{"formula": "CoVS2Br2", "case": "ultrathin sheet, strained +2.25% along both in-plane axes", "xc": "DFT-LDA", "maximum atom-resolved spin moment [Bohr magnetons]": 1.504, "E(ε) − E(0) [meV per atom]": 6.489, "mean in-plane 2D stress (positive = tensile) [N/m]": 1.944}